Simulation summary

HSE12s gives a neutral vacant Si site (Va<sub>Si</sub>) in Sn<sub>2</sub>GeSi (space group P-3m1, #164) (32-atom cell) a D(E) averaged from about 0.4 eV below to about 0.4 eV above E<sub>F</sub> of 0.241 states/eV per atom.

PBEsol gives Ag on the Ni site (Ag<sub>Ni</sub>) in Hf<sub>2</sub>NiAsP (space group P6<sub>3</sub>/mmc, #194) (1 in 6) (remark: doubtful) a ΔE<sub>sub</sub> of 2.9 eV.

optPBE-vdW predicts that the (11-20) surface plane of MgTlO<sub>6</sub>I (space group P312, #149) (10.4 Å film) has a theoretical E<sub>g</sub> (direct) of 0.730 eV.

PET-OMat-S (machine-learned potential) gives MgCo<sub>3</sub>Al<sub>2</sub> (space group P4/mmm, #123) a wavenumber of the lowest-lying optical phonon at the Brillouin zone centre (negative if imaginary) of 149.4 cm⁻¹.